DFT results

formula  symmetry  functional  mean electron effective mass [electron masses]
monoclinic Bi4PbSrO8  Cm  r²SCAN  0.51